Simulation summary

| Crystal | Symmetry | Method | Result |
|---|---|---|---|
| cobalt germanide Co5Ge2 | P6_3cm, no. 185 | r2SCAN | ΔHf 0.0 eV atom⁻¹ |
| tantalum tungsten silicide TaWSi4 | C2/m, no. 12 | r2SCAN | ΔHf -0.3 eV atom⁻¹ |
| BaAg6In6 | Immm | r2SCAN | hyperbolic bandwidth 0.00 eV; interband ε2 averaged over 800–2500 nm 58 |
| sodium yttrium manganese oxide Na2YMnO4 | C2/c, no. 15 | HSE06 | theoretical E_gap 3.8 eV |
| LaPdScSe3 | P21/m | r2SCAN | electron occupation of the 5d subshell per lanthanum atom 1.9; electron occupation of the 4f subshell per lanthanum atom 0.2; La 4f-band center vs. EF (occupied states) -2.22 eV; electron occupation of the 4d subshell per palladium atom 9.3; Pd 4d-band center vs. EF (occupied states) -2.48 eV; electron occupation of the 3d subshell per scandium atom 1.7 |
| yttrium platinum phosphide YPtP | P-6m2, no. 187 | HSE06 | theoretical Eg (with SOC) 0.00 eV |
| bismuth scandium telluride BiSc3Te2 | I4/mmm, no. 139 | r2SCAN+rVV10 | interband imaginary permittivity ε″ at 0.5 eV 8.0; interband imaginary permittivity ε″ at 0.75 eV 5.0; interband imaginary permittivity ε″ at 1 eV 5.3; interband imaginary permittivity ε″ at 1.25 eV 6.5; interband imaginary permittivity ε″ at 1.5 eV 7.4; interband imaginary permittivity ε″ at 2 eV 7.3 |
| Nb-Ni-Zn compound Nb2NiZn | P4/mmm, no. 123 | r2SCAN | shear modulus of elasticity 52.6 GPa; Young's modulus E 143 GPa; Poisson's coefficient ν 0.36; ρ 8.61 g cm⁻³; modulus of hydrostatic compression 174 GPa; universal anisotropy index A^U 3.5 |
| C18H18N4O8S2Zn | P-1 | r2SCAN+rVV10 | bandgap pressure coefficient αP -75.5 meV/GPa; theoretical slope of Eg versus the natural logarithm of volume 1.50 eV; theoretical direct band gap deformation potential ∂Eg,dir/∂ln V 1.70 eV; modulus of hydrostatic compression 19.9 GPa |
| C16H16N2O4 | P-1, no. 2 | r2SCAN + spin-orbit coupling | valence-band spin splitting 0.00 meV; spin-splitting coefficient αVB 0.00 eV Å; conduction-electron spin splitting 0.00 meV; linear spin-splitting coefficient of the conduction band 0.00 eV Å |
| rubidium barium thorium selenide Rb2BaThSe4 | P2/m, no. 10 | r2SCAN+rVV10 | average volume of rubidium atoms by Bader partitioning 30.0 Å3; average volume of barium atoms by Bader partitioning 27.8 Å3; average volume of thorium atoms by Bader partitioning 22.9 Å3; average volume of selenium atoms by Bader partitioning 42.5 Å3 |
| bismuth magnesium hafnium oxide Bi2MgHfO6 | P2_1/c, no. 14 | r2SCAN | me* at 10° from the (100) plane normal 0.46 m_0; me* at 10° from c 0.73 m_0; effective mass of electrons along the crystallographic b axis 1.5 m_0 |